Calculated properties

According to DFT-PBEsol, TiRe4RuN2 (P-6m2, hexagonal) has a net moment of 0.00 μB per atom.
According to r²SCAN+rVV10, In3SnBr5 (P21/m, monoclinic) has a net moment of 0.00 μB per atom.
According to r²SCAN+D4, ThTeF2 (Pmc21, orthorhombic) has a net moment of 0.00 μB per atom.
According to HSE06+D3, In(TeO3)Br (P21/c, monoclinic) has a net moment of 0.00 μB per atom.
At the DFT (r2SCAN) level, Lu3Mg2Sb3O14 (R-3m, rhombohedral) shows a net moment of 0.00 μB per atom.
At the r²SCAN+rVV10 level, TlInCl6 (R-3, rhombohedral) shows a net moment of 0.00 μB per atom.
According to DFT (r2SCAN), CaZrS3 (R-3, rhombohedral) has a net moment of 0.00 μB per atom.
At the r²SCAN+D4 level, CdCl2 (C2/m, monoclinic) shows a net moment of 0.00 μB per atom.
According to DFT (r2SCAN), BaPtZn (P4/nmm, tetragonal) has a net moment of 0.00 μB per atom.
At the DFT (r2SCAN) level, TaPtSn (F-43m, cubic) shows a net moment of 0.28 μB per atom.
At the BEEF-vdW level, Co7Al8 (P4/m) (remark: the magnetic order is undecided) shows a net moment of 0.00 μB per atom.
At the DFT (r2SCAN) level, RbBeVO4 (F-43m, cubic) shows a net moment of 0.00 μB per atom.
According to DFT (r2SCAN), B1 TiC has a net moment of 0.00 μB per atom.
According to DFT-PBEsol, LaRu3B2 (P6/mmm, hexagonal) has a net moment of 0.00 μB per atom.
At the r²SCAN+rVV10 level, Sr2RhSbO6 (P21/c, monoclinic) shows a net moment of 0.00 μB per atom.
According to DFT (r2SCAN), La3CuO5 (R3m) has a net moment of 0.00 μB per atom.
At the r²SCAN+rVV10 level, Ba2ZrTiO6 (Fm-3m) shows a net moment of 0.00 μB per atom.
According to DFT-PBE, Pa3U (Pm-3m, cubic) has a net moment of 0.00 μB per atom.
At the DFT (LDA) level, Ba5Cd4Zn6O15 (C2/m, monoclinic) shows a net moment of 0.00 μB per atom.
According to DFT (r2SCAN), SmRu2CP (Cmcm, orthorhombic) (remark: 4f moments left out) has a net moment of 0.00 μB per atom.
At the DFT (r2SCAN) level, LaCoAl4 (Pmma, orthorhombic) shows a net moment of 0.00 μB per atom.
According to DFT (r2SCAN), NdBeSi (P63/mmc, hexagonal) (remark: 4f moments left out) has a net moment of 0.00 μB per atom.
According to DFT (r2SCAN), Lu3AcIr4 (P4/mmm, tetragonal) has a net moment of 0.00 μB per atom.
According to DFT (r2SCAN), Pd3In5 (R-3m) has a net moment of 0.00 μB per atom.